Simulation summary

formula; symmetry; system; method; adsorption energy ΔE_ads of H2O calculated with the BEEF-vdW functional [eV]; adsorption energy ΔE_ads of NH3 calculated with the BEEF-vdW functional [eV]; ΔE(*H2O) − ΔE(*NH3) from DFT with BEEF-vdW [eV]
Ba2Cu5Si4; C2/m; (001) face, slab: large; BEEF-vdW, on RPBE's structures; -0.66; -0.69; 0.023
ordered W0.875Mo0.125; R-3m; (01-12) face, slab: large; BEEF-vdW, on RPBE's structures; -0.51; -0.93; 0.42